DFT results

With r2SCAN+rVV10, we obtain for an isolated sheet of SnPbSe2Te in No. 160 (2-layer-thick film) an electronic density of states near the Fermi level (within about 0.2 eV) of 0.292 states/eV per atom.